Simulation summary

ordered Cu2ZnSn0.5Ge0.5Se4 in Amm2 by MACE-MPA-0 (machine-learned potential) -> G_Hill 21.90 GPa, polycrystalline Young's modulus (Hill) 58.23 GPa, highest phonon frequency at q = 0 for the cell used in the calculation 237.2 cm⁻¹, mixing energy relative to Cu2ZnSnSe4 and Cu2ZnGeSe4 in the I-42m structure 3.393 meV/atom, Poisson's ratio (Voigt–Reuss–Hill average) 0.330, polycrystalline longitudinal elastic wave velocity v_l 3.998 km s⁻¹
Ni5Cu in P4/mmm, (110) slab, 6.9 Å film by r2SCAN+rVV10 -> density of states N(E) averaged over approximately E_F ± 0.2 eV 1.197 states/eV per atom, degree of spin polarisation around E_F -70.45 %, maximum site-projected spin moment 0.879 μB
Sc2NiAg in P4/mmm, neutral Ag antisite on the Sc site (Ag_Sc), 32-atom cell by HSE -> density of states N(E) averaged over approximately E_F ± 0.4 eV 0.537 states/eV per atom
ScZr4N5, (110) film, about 10 Å thick ({210} on the underlying cubic axes), with P for the outermost N by GGA-PBEsol -> workfunction 4.45 eV